Q: What does SevenNet-0 (machine-learned potential) give for ordered W$_{0.25}$Mo$_{0.75}$N (space group P$\bar{6}$m2, hexagonal)?
A: The bulk modulus K is 363 GPa.

Task: estimate the DFT-PBEsol result for NaHgP (space group P6$_{3}$mc, hexagonal).
Answer: bulk modulus K 33 GPa